Simulation summary

interstitial H in amorphous In-Ga-Zn oxide (In:Ga:Zn = 2:1:3), charge -1, with H bonded to In at 1.77 Å, and 2.39 Å from the nearest O; DFT-r2SCAN (remark: a learned potential made the glass; this method's wavenumbers just missed their lab check); highest harmonic wavenumber of H: 1604 cm-1; Bader charge of H: -0.39 e
O vacancy holding one H in amorphous In-Ga oxide (In:Ga = 1:2), charge -1, with H bonded to Ga at 1.57 Å, In at 2.18 Å, and 2.73 Å from the nearest O; DFT-r2SCAN (remark: a learned potential made the glass; this method's wavenumbers just missed their lab check); highest harmonic wavenumber of H: 1852 cm-1; Bader charge of H: -0.43 e
interstitial hydrogen in amorphous indium gallium zinc oxide (In:Ga:Zn = 3:1:2), charge -1, with H bonded to In at 1.74 Å, and 2.88 Å from the nearest O; DFT-r2SCAN (remark: a learned potential made the glass; this method's wavenumbers just missed their lab check); highest harmonic wavenumber of H: 1706 cm-1; Bader charge of H: -0.36 e
V_O containing one H in a-InGaZnO4, charge -1, with H bonded to Zn at 1.58 Å, Zn at 1.90 Å, and 2.32 Å from the nearest O; DFT-r2SCAN (remark: a learned potential made the glass; this method's wavenumbers just missed their lab check); highest harmonic wavenumber of H: 1769 cm-1; Bader charge of H: -0.44 e
interstitial hydrogen in amorphous indium gallium zinc oxide (In:Ga:Zn = 1:1:2), charge -1, with H bonded to Zn at 1.72 Å, In at 1.94 Å, and 2.75 Å from the nearest O; DFT-r2SCAN (remark: a learned potential made the glass; this method's wavenumbers just missed their lab check); highest harmonic wavenumber of H: 1457 cm-1; Bader charge of H: -0.45 e
interstitial H in amorphous In-Ga oxide (In:Ga = 1:5), charge -1, with H bonded to Ga at 1.54 Å, and 2.38 Å from the nearest O; DFT-r2SCAN (remark: a learned potential made the glass; this method's wavenumbers just missed their lab check); highest harmonic wavenumber of H: 1991 cm-1; Bader charge of H: -0.40 e
H_O (one H on an O site) in amorphous In-Ga-Zn oxide with In:Ga:Zn = 10:1:1, charge -1, with H bonded to In at 1.90 Å, In at 2.00 Å, and 2.58 Å from the nearest O; DFT-r2SCAN (remark: a learned potential made the glass; this method's wavenumbers just missed their lab check); highest harmonic wavenumber of H: 1380 cm-1; Bader charge of H: -0.47 e
O vacancy holding one H in amorphous In-Ga oxide (In:Ga = 1:1), charge +1, with H bonded to Ga at 1.60 Å, In at 1.94 Å, and 2.58 Å from the nearest O; DFT-r2SCAN (remark: a learned potential made the glass; this method's wavenumbers just missed their lab check); highest harmonic wavenumber of H: 1840 cm-1; Bader charge of H: -0.44 e
H_O (one H on an O site) in amorphous In-Ga-Zn oxide with In:Ga:Zn = 1:2:1, charge +1, with H bonded to Ga at 1.57 Å, and 2.72 Å from the nearest O; DFT-r2SCAN (remark: a learned potential made the glass; this method's wavenumbers just missed their lab check); highest harmonic wavenumber of H: 1858 cm-1; Bader charge of H: -0.41 e
V_O containing one H in a-In2O3, charge +1, with H bonded to In at 1.88 Å, In at 1.93 Å, and 2.67 Å from the nearest O; DFT-r2SCAN (remark: a learned potential made the glass; this method's wavenumbers just missed their lab check); highest harmonic wavenumber of H: 1526 cm-1; Bader charge of H: -0.48 e
interstitial H in amorphous In-Ga-Zn oxide (In:Ga:Zn = 2:1:1), charge -1, with H bonded to Zn at 1.67 Å, In at 1.96 Å, and 2.43 Å from the nearest O; DFT-r2SCAN (remark: a learned potential made the glass; this method's wavenumbers just missed their lab check); highest harmonic wavenumber of H: 1450 cm-1; Bader charge of H: -0.44 e
interstitial hydrogen in amorphous indium gallium zinc oxide (In:Ga:Zn = 5:1:3), charge -1, with H bonded to Zn at 1.68 Å, In at 1.89 Å, and 2.40 Å from the nearest O; DFT-r2SCAN (remark: a learned potential made the glass; this method's wavenumbers just missed their lab check); highest harmonic wavenumber of H: 1501 cm-1; Bader charge of H: -0.42 e
an O vacancy holding one H in amorphous In-Ga-Zn oxide (In:Ga:Zn = 1:3:6), charge -1, with H bonded to Zn at 1.62 Å, Zn at 1.86 Å, and 2.32 Å from the nearest O; DFT-r2SCAN (remark: a learned potential made the glass; this method's wavenumbers just missed their lab check); highest harmonic wavenumber of H: 1664 cm-1; Bader charge of H: -0.45 e
O vacancy holding one H in amorphous In-Ga oxide (In:Ga = 2:1), charge -1, with H bonded to Ga at 1.75 Å, Ga at 1.79 Å, and 2.43 Å from the nearest O; DFT-r2SCAN (remark: a learned potential made the glass; this method's wavenumbers just missed their lab check); highest harmonic wavenumber of H: 1476 cm-1; Bader charge of H: -0.51 e
O vacancy holding one H in amorphous In-Zn oxide (In:Zn = 2:1), charge -1, with H bonded to Zn at 1.62 Å, Zn at 1.67 Å, and 2.57 Å from the nearest O; DFT-r2SCAN (remark: a learned potential made the glass; this method's wavenumbers just missed their lab check); highest harmonic wavenumber of H: 1592 cm-1; Bader charge of H: -0.42 e
H_O (one H on an O site) in amorphous In-Ga-Zn oxide with In:Ga:Zn = 5:1:6, charge +1, with H bonded to Ga at 1.58 Å, and 2.69 Å from the nearest O; DFT-r2SCAN (remark: a learned potential made the glass; this method's wavenumbers just missed their lab check); highest harmonic wavenumber of H: 1761 cm-1; Bader charge of H: -0.42 e
H_O (one H on an O site) in amorphous In-Ga-Zn oxide with In:Ga:Zn = 3:2:1, charge +1, with H bonded to Ga at 1.63 Å, In at 2.02 Å, and 2.68 Å from the nearest O; DFT-r2SCAN (remark: a learned potential made the glass; this method's wavenumbers just missed their lab check); highest harmonic wavenumber of H: 1703 cm-1; Bader charge of H: -0.47 e
H_O (one H on an O site) in amorphous In-Ga-Zn oxide with In:Ga:Zn = 3:1:1, charge -1, with H bonded to In at 1.84 Å, In at 1.97 Å, In at 2.38 Å, and 2.35 Å from the nearest O; DFT-r2SCAN (remark: a learned potential made the glass; this method's wavenumbers just missed their lab check); highest harmonic wavenumber of H: 1426 cm-1; Bader charge of H: -0.45 e
H_O (one H on an O site) in amorphous In-Ga-Zn oxide with In:Ga:Zn = 4:1:1, charge -1, with H bonded to In at 1.82 Å, In at 1.82 Å, and 2.45 Å from the nearest O; DFT-r2SCAN (remark: a learned potential made the glass; this method's wavenumbers just missed their lab check); highest harmonic wavenumber of H: 1799 cm-1; Bader charge of H: -0.42 e
interstitial H in amorphous In-Ga-Zn oxide (In:Ga:Zn = 2:2:1), charge -1, with H bonded to In at 1.72 Å, and 2.38 Å from the nearest O; DFT-r2SCAN (remark: a learned potential made the glass; this method's wavenumbers just missed their lab check); highest harmonic wavenumber of H: 1790 cm-1; Bader charge of H: -0.36 e
interstitial H in amorphous In-Zn-O with an In/Zn atomic ratio of 1/3, charge -1, with H bonded to Zn at 1.64 Å, Zn at 1.68 Å, and 2.48 Å from the nearest O; DFT-r2SCAN (remark: a learned potential made the glass; this method's wavenumbers just missed their lab check); highest harmonic wavenumber of H: 1614 cm-1; Bader charge of H: -0.41 e
interstitial H in amorphous In-Ga-Zn oxide (In:Ga:Zn = 2:3:1), charge -1, with H bonded to Ga at 1.62 Å, Zn at 1.68 Å, and 2.34 Å from the nearest O; DFT-r2SCAN (remark: a learned potential made the glass; this method's wavenumbers just missed their lab check); highest harmonic wavenumber of H: 1874 cm-1; Bader charge of H: -0.43 e
interstitial H in amorphous Ga-Zn oxide (Ga:Zn = 1:5), charge -1, with H bonded to Zn at 1.60 Å, Zn at 1.74 Å, and 2.69 Å from the nearest O; DFT-r2SCAN (remark: a learned potential made the glass; this method's wavenumbers just missed their lab check); highest harmonic wavenumber of H: 1738 cm-1; Bader charge of H: -0.43 e
interstitial H in amorphous In-Zn-O with an In/Zn atomic ratio of 5/1, charge -1, with H bonded to In at 1.77 Å, In at 1.89 Å, and 2.64 Å from the nearest O; DFT-r2SCAN (remark: a learned potential made the glass; this method's wavenumbers just missed their lab check); highest harmonic wavenumber of H: 1808 cm-1; Bader charge of H: -0.41 e